At the r2SCAN + a Boltzmann-Landauer line model level, a polycrystalline fluorite CoSi2 interconnect line with no liner (trench twice as deep as wide, 295 K, diffuse walls, grains as long as the conductor is wide) (remark: not checked against measurements; some of the line model's inputs missed their lab checks) shows a resistivity from phonon scattering of 8.76 μΩ cm, a resistivity added by wall scattering (10 nm wide trench) of 6.66 μΩ cm and a resistivity added by wall scattering (20 nm wide trench) of 3.19 μΩ cm.

At the r2SCAN + a Boltzmann-Landauer line model level, a polycrystalline MnP-type NiSi interconnect line with no liner (trench twice as deep as wide, 295 K, diffuse walls, grains as long as the conductor is wide) (remark: not checked against measurements; some of the line model's inputs missed their lab checks) shows a resistivity from phonon scattering of 9.15 μΩ cm, a resistivity added by wall scattering (10 nm wide trench) of 9.29 μΩ cm and a resistivity added by wall scattering (20 nm wide trench) of 4.47 μΩ cm.